V10Mn [C2/m]; SevenNet-l3i5 (machine-learned potential) (remark: without LO-TO splitting); top zone-centre optical mode: 230 cm-1
TaPd3 [Pmmn]; EAM (force field) (remark: without LO-TO splitting); top zone-centre optical mode: 201 cm-1
BaCdOPo [P6_3mc]; PET-MAD-S 1.6 (machine-learned potential) (remark: without LO-TO splitting); top zone-centre optical mode: 489 cm-1
Pb3ZnSTe3 [Amm2]; DFT-PBEsol (remark: without LO-TO splitting); top zone-centre optical mode: 218 cm-1